Simulation summary

- Hf2Pd2GaBi (P-4m2): r2SCAN K0 131 GPa
- Sc2CuGa3 (P3m1): PET-OMAD-S (machine-learned potential) K0 88 GPa
- InBi2 (P6/mmm): PBEsol K0 50 GPa
- KHgCl3 (Pm-3m): LDA K0 39 GPa